Q: What does transition-state theory on rev-vdW-DF2//r2SCAN+rVV10 give for the ligand transfer F* + GaCl3 → Cl* + GaFCl2, which hands Cl to a top Si atom (originally bonded to 3 O and 1 F) on amorphous-phase SiO2, θ(F) = 4.1 nm⁻² (periodic surface cell, 1.45 nm² in area) (remark: r2SCAN+rVV10 missed its lab check on barriers; one patch of a glass that a learned potential made; the products lie above the transition state; the surface is metastable, as it has a lower form)?
A: The log10 of the rate in s⁻¹ at which a free site reacts over the barrier with the gas at 1 Torr, 150 °C is -8.0, the log10 of the rate in s⁻¹ at which a free site reacts over the barrier with the gas at 1 Torr, 250 °C is -6.3, the log10 of the rate in s⁻¹ at which a free site reacts over the barrier with the gas at 1 Torr, 350 °C is -5.2, the log10 k (k in s⁻¹) at 150 °C, starting from the adsorbed state is -2.4, the log10 k (k in s⁻¹) at 250 °C, starting from the adsorbed state is 0.3 and the log10 k (k in s⁻¹) at 350 °C, starting from the adsorbed state is 2.2.

Q: What does r2SCAN on HSE06 geometries give for F on O's site next to interstitial H in α-quartz GeO2 in P3121 (charge +1, spin 1/2, about C1 symmetry, nucleus: H with 1 O at 0.99 Å, part of the defect, 2.47 Å from the atom with the most spin) (remark: this charge is never the stable one)?
A: The isotropic hyperfine constant a of the ¹H nucleus is 9.89 MHz, the ¹H dipolar hyperfine coupling T (A∥ = a_iso + 2T) is 4.33 MHz and the net unpaired spin inside the atomic Voronoi polyhedron is 0.010 electrons.

Task: estimate the r²SCAN result for Ga-Sn-Zn-O in the amorphous phase, cation composition Ga:Sn:Zn = 1:2:4 (remark: a learned potential made the glass).
Answer: mean Sn–O bond length, d(Sn–O) 2.077 Å and mean Zn–O bond length, d(Zn–O) 2.022 Å

Q: What does HSE give for N on O's site next to N on O's site in rhombohedral LaAlO3 in R-3c (in its lowest form at each charge) (remark: rough, as the host's stress is far from linear; depends on the cell's size; it may have changed its form; not checked against measurements)?
A: The change in defect formation energy at +1% strain under uniaxial stress along [100] for charge state +4, most favorable orientation, Fermi level at the VBM is 59 meV.